First-principles data

thallium nickel gallium fluoride TlNiGaF6 (P312, No. 149) by DFT-PBEsol → G_VRH 16.16 GPa, Young's modulus (Voigt–Reuss–Hill average) 43.12 GPa, single-crystal elastic constant C11 84.45 GPa, single-crystal elastic constant C12 43.98 GPa, single-crystal elastic constant C13 27.05 GPa, single-crystal elastic constant C33 48.42 GPa
Sr5Pd2Sn intermetallic (Fmmm, No. 69), neutral Sn-on-Pd antisite defect, supercell size: 32 atoms by HISS → D(E) averaged from about 0.4 eV below to about 0.4 eV above EF 0.441 states/eV per atom